Crystal	System	Functional	Remark	Electron barrier (interface that the polarization points away from) [eV]	Electron barrier (interface that the polarization points toward) [eV]	Hole barrier (interface that the polarization points away from) [eV]	Hole barrier (interface that the polarization points toward) [eV]
a shorted capacitor of polar (Pca21) Hf0.5Zr0.5O2 (001) between N-ended TiN(111) electrodes	8 cation planes thick, ordered alloy, rock-salt TiN strained to fit the film, abrupt single-domain model, polarization counted from cubic fluorite, with 1/2 O removed for each outermost cation at its top interface, polarized away from the top interface	PBEsol with a finer k-mesh on r²SCAN+rVV10 geometries	the same calculation in HSE06 missed its lab check	2.18	3.93	1.93	0.19
a shorted capacitor of polar (Pca21) ZrO2 (001) between W(110) electrodes	8 cation planes thick, bcc W strained to fit the film, abrupt single-domain model, polarization counted from cubic fluorite, with 1/2 O removed for each outermost cation at its top interface, polarized away from the top interface	RPBE on r²SCAN+rVV10 geometries	the same calculation in HSE06 missed its lab check	1.20	1.68	2.75	2.27